When an isolated Co adatom on Cu(111) with 25% Sn in the top layer is calculated with r²SCAN+rVV10 (remark: the added element's arrangement is assumed), the distance to the nearest Cu atom (at its lowest site) is 2.38 Å, the height above the clean surface's outermost atom (at its lowest site) is 1.11 Å, the Bader charge (at its lowest site) is 0.22 e and the magnitude of its Hirshfeld spin moment (at its lowest site) is 2.04 μB.